First-principles data

| formula | space group | functional | atomic volume [A^3/atom] |
|---|---|---|---|
| PdOsAs | F-43m | optB88-vdW | 16.6 |